DFT results

HISS predicts that silicon on the hafnium site near the interface of o-Hf0.5Zr0.5O2(100) on a-SiO2 (6.3 Å into the orthorhombic Hf0.5Zr0.5O2 from interface 1, at a site bonded to 7 O) (remark: one site in one model; a metastable level in HSE06; the same calculation in HSE06 missed its lab check) has a transition level above valence band of orthorhombic Hf0.5Zr0.5O2 (+1/0) of 1.49 eV, a transition level above valence band of orthorhombic Hf0.5Zr0.5O2 (0/-1) of 5.82 eV and a transition level above valence band of orthorhombic Hf0.5Zr0.5O2 (-1/-2) of 5.78 eV.